At the r²SCAN with semicore states level, an O atom (bonded to 3 In and 1 Zn at 1.94 to 2.24 Å) in a-In-Zn-O (cation ratio In:Zn = 2:1) (pristine, quenched model 2) (remark: such values missed their lab check; a learned potential made the glass) shows an electric quadrupole coupling constant C_Q of the O-17 nucleus of -1.69 MHz. According to LAK on r²SCAN geometries, an O atom (bonded to 3 Ga and 1 Zn; to 2 Ga and 1 Zn without the defect; 3.66 Å from the defect) at an O vacancy holding two H (charge +2; as one H on metal and a hydroxyl; the missing O was bonded to 2 Ga and 2 Zn; nearest metals Ga at 1.8 Å, Zn at 2.6 Å, Zn at 2.9 Å, Ga at 3.0 Å and Zn at 3.1 Å) in a-Ga-Zn-O (cation ratio Ga:Zn = 1:1) (remark: such values missed their lab check; a learned potential made the glass) has an electric quadrupole coupling constant C_Q of the O-17 nucleus of -3.98 MHz. According to LAK on r²SCAN geometries, an O atom (bonded to 2 In, 1 Ga and 1 Zn; 2.89 Å from the defect) at interstitial H (charge -1; as H on metal; nearest metals Zn at 1.7 Å, In at 1.9 Å, In at 3.0 Å, In at 3.3 Å and Ga at 3.4 Å) in In-Ga-Zn oxide (amorphous, 3:1:1 metal atomic ratio) (remark: such values missed their lab check; a learned potential made the glass; usually not the lowest form at this charge) has an electric quadrupole coupling constant C_Q of the O-17 nucleus of 2.94 MHz. According to LAK on r²SCAN geometries, an O atom (bonded to 3 Ga; 2.82 Å from the defect) at interstitial H (charge +1; as a hydroxyl; nearest metals Ga at 2.5 Å, Ga at 2.5 Å, Ga at 2.7 Å, Ga at 3.3 Å and Ga at 3.5 Å) in amorphous In-Ga oxide (In:Ga = 1:2) (remark: such values missed their lab check; a learned potential made the glass) has an electric quadrupole coupling constant C_Q of the O-17 nucleus of 3.79 MHz. At the r²SCAN level, an O atom (neighbours Ga at 1.88 Å (which has 3 O), Zn at 2.08 Å (4 O), In at 2.18 Å (5 O), In at 2.48 Å (6 O); 2.57 Å from the defect) at an O vacancy holding one H (charge +1; as H on metal; the missing O was bonded to 2 Ga and 1 Zn; nearest metals Ga at 1.7 Å, Ga at 1.9 Å, Zn at 2.3 Å, Ga at 3.6 Å and In at 3.8 Å) in low-density amorphous structure of InGaZnO4 at 4.75 grams per cubic centimetre (remark: such values missed their lab check; a learned potential made the glass) shows an electric quadrupole coupling constant C_Q of the O-17 nucleus of 3.41 MHz and a quadrupolar asymmetry parameter η_Q of 0.79. According to r²SCAN, an O atom (bonded to 2 In, 1 Ga and 1 Zn; 3.68 Å from the defect) at interstitial H (charge +1; as a hydroxyl; nearest metals Zn at 2.5 Å, In at 2.5 Å, Ga at 2.5 Å, Zn at 2.6 Å and In at 2.7 Å) in amorphous In-Ga-Zn oxide (In:Ga:Zn = 1:3:2) (remark: such values missed their lab check; a learned potential made the glass) has an electric quadrupole coupling constant C_Q of the O-17 nucleus of -2.97 MHz and a quadrupolar asymmetry parameter η_Q of 0.73. According to r²SCAN with semicore states, an O atom (bonded to 3 In and 1 Zn at 1.95 to 2.23 Å) in In-Ga-Zn oxide (amorphous, 5:1:3 metal atomic ratio) (pristine, quenched model 2) (remark: such values missed their lab check; a learned potential made the glass) has an electric quadrupole coupling constant C_Q of the O-17 nucleus of 2.02 MHz. According to HSE06 on r²SCAN geometries, an O atom (bonded to 2 In and 1 Zn; 3.16 Å from the defect) at an O vacancy holding one H (charge -1; as H on metal; the missing O was bonded to 1 In, 1 Ga and 2 Zn; nearest metals Zn at 2.0 Å, In at 2.1 Å, Zn at 2.3 Å, Ga at 2.4 Å and Zn at 2.9 Å) in In-Ga-Zn oxide (amorphous, 5:1:6 metal atomic ratio) (remark: such values missed their lab check; a learned potential made the glass; it may ionize in a larger cell; metals trap two of the electrons, and in HSE06 such forms are almost never as stable as charge +1) has an electric quadrupole coupling constant C_Q of the O-17 nucleus of 4.28 MHz. According to r²SCAN, an O atom (bonded to 1 In and 2 Zn at 1.88 to 2.12 Å) in amorphous In-Zn oxide (In:Zn = 1:3) (defect-free, quenched sample 2) (remark: such values missed their lab check; a learned potential made the glass) has an electric quadrupole coupling constant C_Q of the O-17 nucleus of 3.51 MHz and a quadrupolar asymmetry parameter η_Q of 0.42. According to LAK on r²SCAN geometries, an O atom (bonded to 1 In and 3 Zn at 1.94 to 2.10 Å) in In-Ga-Zn oxide (amorphous, 1:1:2 metal atomic ratio) (pristine, quenched model 1) (remark: such values missed their lab check; a learned potential made the glass) has an electric quadrupole coupling constant C_Q of the O-17 nucleus of 1.60 MHz. At the r²SCAN level, an O atom (bonded to 3 In; 2.98 Å from the defect) at an O vacancy holding one H (charge -1; as H on metal; the missing O was bonded to 3 In; nearest metals In at 1.9 Å, In at 2.0 Å, In at 2.4 Å, In at 2.7 Å and Zn at 4.0 Å) in a-In-Zn-O (cation ratio In:Zn = 5:1) (remark: such values missed their lab check; a learned potential made the glass; the structure isn't a minimum in HSE06; it may ionize in a larger cell; metals trap two of the electrons, and in HSE06 such forms are almost never as stable as charge +1; the sign means little, as η is near 1) shows an electric quadrupole coupling constant C_Q of the O-17 nucleus of 4.26 MHz and a quadrupolar asymmetry parameter η_Q of 0.98. At the LAK on r²SCAN geometries level, an O atom (of a hydroxyl; neighbours In at 2.22 Å (which has 5 O), In at 2.30 Å (6 O), In at 2.45 Å (6 O); H at 0.986 Å; 0.99 Å from the defect) at interstitial H (charge +1; as a hydroxyl; nearest metals In at 2.6 Å, Ga at 2.6 Å, In at 2.6 Å, Ga at 2.6 Å and In at 2.9 Å) in In-Ga-Zn oxide (amorphous, 2:1:1 metal atomic ratio) (remark: such values missed their lab check; a learned potential made the glass; includes a lasting rearrangement of the glass; the sign means little, as η is near 1) shows an electric quadrupole coupling constant C_Q of the O-17 nucleus of -5.16 MHz and a quadrupolar asymmetry parameter η_Q of 0.94. At the HSE06 on r²SCAN geometries level, an O atom (bonded to 3 In and 1 Zn at 1.99 to 2.40 Å) in In-Ga-Zn oxide (amorphous, 4:1:1 metal atomic ratio) (pristine, quenched model 3) (remark: such values missed their lab check; a learned potential made the glass) shows an electric quadrupole coupling constant C_Q of the O-17 nucleus of -2.73 MHz. According to HSE06 on r²SCAN geometries, an O atom (bonded to 2 In, 1 Ga and 1 Zn at 1.88 to 2.21 Å) in In-Ga-Zn oxide (amorphous, 4:2:3 metal atomic ratio) (pristine, quenched model 4) (remark: such values missed their lab check; a learned potential made the glass) has an electric quadrupole coupling constant C_Q of the O-17 nucleus of -1.68 MHz. According to r²SCAN, an O atom (bonded to 2 In, 1 Ga and 1 Zn; 3.47 Å from the defect) at an O vacancy holding one H (charge -1; as H on metal; the missing O was bonded to 2 In and 2 Zn; nearest metals In at 2.2 Å, In at 2.2 Å, Zn at 2.5 Å, Zn at 2.9 Å and Zn at 3.0 Å) in In-Ga-Zn oxide (amorphous, 2:1:2 metal atomic ratio) (remark: such values missed their lab check; a learned potential made the glass; it may ionize in a larger cell; metals trap two of the electrons, and in HSE06 such forms are almost never as stable as charge +1; includes a lasting rearrangement of the glass) has an electric quadrupole coupling constant C_Q of the O-17 nucleus of -1.08 MHz and a quadrupolar asymmetry parameter η_Q of 0.66. At the r²SCAN level, an O atom (bonded to 3 In and 1 Ga at 1.84 to 2.28 Å) in a-In-Ga-O (cation ratio In:Ga = 3:1) (pristine, quenched model 3) (remark: such values missed their lab check; a learned potential made the glass) shows an electric quadrupole coupling constant C_Q of the O-17 nucleus of -2.99 MHz and a quadrupolar asymmetry parameter η_Q of 0.45. At the LAK on r²SCAN geometries level, an O atom (neighbours Ga at 1.81 Å (which has 4 O), Ga at 1.92 Å (3 O), In at 2.12 Å (5 O); 2.17 Å from the defect) at an O vacancy (charge 0; the missing O was bonded to 4 Ga; nearest metals Ga at 1.3 Å, Ga at 1.6 Å, Ga at 2.3 Å, Ga at 2.3 Å and Ga at 3.4 Å) in a-In-Ga-O (cation ratio In:Ga = 1:5) (remark: such values missed their lab check; a learned potential made the glass) shows an electric quadrupole coupling constant C_Q of the O-17 nucleus of 5.16 MHz and a quadrupolar asymmetry parameter η_Q of 0.13. According to HSE06 on r²SCAN geometries, an O atom (bonded to 1 In, 1 Ga and 1 Zn; 3.45 Å from the defect) at interstitial H (charge +1; as a hydroxyl; nearest metals Zn at 2.4 Å, In at 2.5 Å, In at 2.7 Å, Ga at 3.0 Å and In at 3.0 Å) in In-Ga-Zn oxide (amorphous, 3:1:2 metal atomic ratio) (remark: such values missed their lab check; a learned potential made the glass) has an electric quadrupole coupling constant C_Q of the O-17 nucleus of 5.38 MHz. According to r²SCAN, an O atom (bonded to 1 In and 3 Zn; 3.32 Å from the defect) at interstitial H (charge -1; as a hydroxyl; nearest metals In at 2.6 Å, Zn at 2.7 Å, In at 2.8 Å, Zn at 2.8 Å and Zn at 2.9 Å) in a-In-Zn-O (cation ratio In:Zn = 1:2) (remark: such values missed their lab check; a learned potential made the glass; metals trap two of the electrons, and in HSE06 such forms are almost never as stable as charge +1; includes a lasting rearrangement of the glass) has an electric quadrupole coupling constant C_Q of the O-17 nucleus of -3.62 MHz and a quadrupolar asymmetry parameter η_Q of 0.78. At the HSE06 on r²SCAN geometries level, an O atom (bonded to 2 In and 1 Ga at 1.84 to 2.14 Å) (the higher in coupling of 2 such) in a-In-Ga-O (cation ratio In:Ga = 1:1) (pristine, quenched model 2) (remark: such values missed their lab check; a learned potential made the glass) shows an electric quadrupole coupling constant C_Q of the O-17 nucleus of 4.87 MHz. At the LAK on r²SCAN geometries level, an O atom (bonded to 3 Ga; 3.89 Å from the defect) at interstitial H (charge -1; as a hydroxyl; nearest metals Ga at 2.4 Å, Ga at 2.5 Å, Ga at 2.9 Å, In at 3.1 Å and Ga at 3.3 Å) in In-Ga-Zn oxide (amorphous, 1:4:1 metal atomic ratio) (remark: such values missed their lab check; a learned potential made the glass; metals trap two of the electrons, and in HSE06 such forms are almost never as stable as charge +1) shows an electric quadrupole coupling constant C_Q of the O-17 nucleus of 5.41 MHz. At the LAK on r²SCAN geometries level, an O atom (bonded to 1 In and 3 Zn; 3.35 Å from the defect) at interstitial H (charge -1; as a hydroxyl; nearest metals In at 2.3 Å, Zn at 2.4 Å, Zn at 2.5 Å, Zn at 2.5 Å and Zn at 2.6 Å) in a-In-Zn-O (cation ratio In:Zn = 1:5) (remark: such values missed their lab check; a learned potential made the glass; metals trap two of the electrons, and in HSE06 such forms are almost never as stable as charge +1) shows an electric quadrupole coupling constant C_Q of the O-17 nucleus of 5.26 MHz. At the HSE06 on r²SCAN geometries level, an O atom (bonded to 1 In, 1 Ga and 1 Zn; 3.91 Å from the defect) at an O vacancy holding two H (charge +2; as one H on metal and a hydroxyl; the missing O was bonded to 1 In, 1 Ga and 1 Zn; nearest metals Ga at 2.1 Å, Zn at 2.5 Å, In at 2.7 Å, Zn at 3.3 Å and Ga at 3.5 Å) in In-Ga-Zn oxide (amorphous, 1:3:6 metal atomic ratio) (remark: such values missed their lab check; a learned potential made the glass) shows an electric quadrupole coupling constant C_Q of the O-17 nucleus of 6.40 MHz. According to HSE06 on r²SCAN geometries, an O atom (bonded to 2 In and 1 Ga; 3.82 Å from the defect) at an O vacancy holding one H (charge -1; as H on metal; the missing O was bonded to 1 In and 2 Ga; nearest metals Ga at 1.9 Å, In at 2.5 Å, Ga at 2.7 Å, In at 3.0 Å and In at 3.6 Å) in In-Ga-Zn oxide (amorphous, 1:2:1 metal atomic ratio) (remark: such values missed their lab check; a learned potential made the glass; metals trap two of the electrons, and in HSE06 such forms are almost never as stable as charge +1; includes a lasting rearrangement of the glass) has an electric quadrupole coupling constant C_Q of the O-17 nucleus of 5.62 MHz. At the HSE06 on r²SCAN geometries level, an O atom (bonded to 4 In at 2.10 to 2.27 Å) in amorphous In2O3 (defect-free, quenched sample 2) (remark: such values missed their lab check; a learned potential made the glass) shows an electric quadrupole coupling constant C_Q of the O-17 nucleus of 1.63 MHz. At the r²SCAN level, an O atom (bonded to 3 Ga; 3.66 Å from the defect) at interstitial H (charge -1; as H on metal; nearest metals Ga at 1.5 Å, Ga at 2.7 Å, Ga at 2.9 Å, Ga at 3.1 Å and Ga at 3.4 Å) in amorphous Ga2O3 (remark: such values missed their lab check; a learned potential made the glass; usually not the lowest form at this charge) shows an electric quadrupole coupling constant C_Q of the O-17 nucleus of 4.91 MHz and a quadrupolar asymmetry parameter η_Q of 0.55. At the r²SCAN with semicore states level, an O atom (bonded to 1 In and 3 Ga at 1.96 to 2.28 Å) in a-In-Ga-O (cation ratio In:Ga = 2:1) (pristine, quenched model 1) (remark: such values missed their lab check; a learned potential made the glass; the sign means little, as η is near 1) shows an electric quadrupole coupling constant C_Q of the O-17 nucleus of -1.86 MHz.